DFT results

Crystal	Symmetry	System	Method	Remark	Result
cobalt	#194	substrate-free layer, 0.2 nm thick, parallel to the (0001) plane, 1 atomic layer, 300 K, current along [11-20]	PBEsol	not checked against measurements	ballistic conductance per unit width G/W 8.17 G₀/nm; ballistic conductance per unit cross-sectional area 3.19 ×10¹⁵ S/m²; conductance per unit cross section relative to bulk in the ballistic limit 2.86; σ/σ_bulk (same constant τ) 3.34; relative contribution of the majority spin channel to the total ballistic conductance 22 %
single O₂ molecule in an interstitial position in amorphous 1:1 In-Zn oxide	-	charge -2, as a peroxide ion, with O bonded to Zn at 1.98 Å, In at 2.13 Å, and O bonded to Zn at 2.17 Å, In at 2.21 Å, Zn at 2.35 Å	r²SCAN	a learned potential made the glass	d(O–O) 1.486 angstrom; highest local vibrational mode frequency of the defect (harmonic, frozen host) 867 1/cm; mean QTAIM charge of those O atoms -0.73 e
an O vacancy with added Se near the interface of amorphous Al2O3 on amorphous InGaZnO4	-	0.6 Å into the amorphous Al2O3 from interface 1	HSE06	one site in one model; a lower structure may be missing; includes a wider rearrangement of the stack; not checked against measurements	E_bind of Se (isolated-atom reference, positive = stable against loss of the atom), same charge +2 with and without the atom -0.03 eV; energy released on binding a free Se atom, with the Fermi level at the conduction-band minimum of amorphous InGaZnO₄ 0.70 eV
silicon	#227	Mo_i at the 30° Shockley partial, Burgers vector 1/6⟨112⟩, line along ⟨110⟩, glide plane (111), core structure: glide set, with its core atoms paired along the line, one defect per 15.4 Å of line	r²SCAN	this method missed its lab check	binding energy to the dislocation in charge state 0 (positive = attractive) 0.09 eV; binding energy to the dislocation in charge state +1 (positive = attractive) 0.16 eV
amorphous InGaZnO_x (In/Ga/Zn molar ratio 3/2/1)	-	O atom (bonded to 2 In and 1 Ga; 3.01 Å from the defect) at interstitial H (charge +1; as a hydroxyl; nearest metals Ga at 2.4 Å, Ga at 2.7 Å, In at 2.8 Å, Ga at 3.1 Å and Ga at 3.4 Å)	HSE06 on r²SCAN geometries	such values missed their lab check; a learned potential made the glass	¹⁷O quadrupolar coupling constant C_Q 5.46 MHz
Ti2AlC	P63/mmc	Si migration by the vacancy mechanism, on Al's site, paired with a vacancy of Al	PBEsol on r²SCAN geometries	the same calculation in r2SCAN missed its lab check; diffusion in real samples may be far faster	activation energy of diffusion with equilibrium vacancies, referenced to bulk Al 3.83 eV
gaseous PdCp(NH2)⁺	-	doublet, cation of: amido(cyclopentadienyl)palladium	ωB97M-V//ωB97X-D3(BJ)	-	ΔEel(doublet → quartet) 0.43 eV
aminated monoclinic HfO2(001), with 3.8 bridging NH2 and 3.8 bridging OH per nm²	-	N atom (in C6H18HfN3; bonded to 2 C and Hf; one of 2 alike) of the adsorbed product of the step N-H* + Hf(NMe2)4 → N-Hf(NMe2)3* + HNMe2, coverage 0.95 per nm²	PBEsol ΔSCF on r²SCAN+rVV10 geometries	its lab check passed, but had no case like this; the surface is metastable, as it has a lower form; the product may have lower forms	N 1s XPS peak position on a binding-energy scale zeroed at the adsorbate-free surface's vacuum level and calibrated with one measured line 401.99 eV
CF₃C(CF₂)CH₂ + F dissociation channel of the isolated (CF₃)₂C=CH₂ molecule	-	parent molecule: hexafluoroisobutene	CCSD(T)//ωB97X-D3(BJ)	not checked against measurements	0 K bond dissociation energy 4.94 eV
gallium nitride	-	Hᵢ–Ge_{Ga}, net spin 0 μB at charge +2 and 1 μB at charge +1, in a metastable form at charge +2	HISS + one-dimensional multiphonon theory with HSE06 coupling	one charge is never the lowest (negative U); the pair isn't bound at some charges; from an extrapolated curve; such values missed their lab check badly, and real capture can be far faster	electron capture cross-section σn at room temperature via direct multiphonon emission, defect charge q = +2 before capture 4.3e-14 cm²
amorphous InGaZnO_x (In/Ga/Zn molar ratio 2/1/1)	-	O atom (bonded to 2 In and 1 Ga; 3.14 Å from the defect) at interstitial H (charge -1; as a hydroxyl; nearest metals Ga at 2.4 Å, In at 2.5 Å, In at 2.6 Å, Zn at 2.7 Å and In at 3.0 Å)	LAK on r²SCAN geometries	such values missed their lab check; a learned potential made the glass; it may ionize in a larger cell; metals trap two of the electrons, and in HSE06 such forms are almost never as stable as charge +1	¹⁷O quadrupolar coupling constant C_Q 4.79 MHz
the reaction WCl5* → WCl4* + Cl* on W(110)	-	-	rev-vdW-DF2	it probably has a faster way to split	dTS(W-Cl), breaking bond 2.78 angstrom; imaginary frequency of the transition state (magnitude, rigid slab) 93 1/cm; net Bader charge of the adsorbate at the transition state -1.62 e; zero-point energy correction to the forward activation energy -0.01 eV
a-Al₂O₃ with an OH site density of 7.2 sites/nm²	-	inhibitor layer of CF3C2H4SH (bound by CF3C2H4SH + OH* → C3H4SF3* + H2O), 1.11 nm² cell, 0.9 molecules per nm²	r²SCAN+rVV10	one patch of a glass that a learned potential made; the slab has a lower form	A_vdW/A_surface, with A_vdW the area covered by the molecules' van der Waals spheres 0.29; diameter of the widest gap between adsorbed molecules 7.3 angstrom; mean molecular height above the surface, measured to the topmost atom 2.7 angstrom
Pt adatom on a free-standing 1H-TaS₂ monolayer with a V_S2 column vacancy (top and bottom S of the same column missing)	-	-	RPBE on rev-vdW-DF2 geometries	the same calculation in r2SCAN+rVV10 missed its lab check	binding energy at the most stable site, relative to the free atom (positive = bound) 5.94 eV; saddle-point energy for permeation relative to the free atom -4.69 eV; lowest-energy-site energy with respect to an adatom on the pristine monolayer -2.86 eV; transition-state energy for passing through the sheet, relative to an adatom on the pristine sheet -1.61 eV
H-doped Σ7 (321)[1̄11] symmetric tilt grain boundary in fcc Cu	-	one solute atom per 0.96 nm²	PBEsol	the same calculation in r2SCAN missed its lab check	solute binding energy at the most stable site relative to an interstitial site in bulk Cu, negative if bound -0.15 eV
the reaction CHNHC* → CHNC* + H* on Ru(10-11)	-	-	rev-vdW-DF2	this method missed its lab check	activation energy (Ea) relative to the adsorbed reactant state 1.10 eV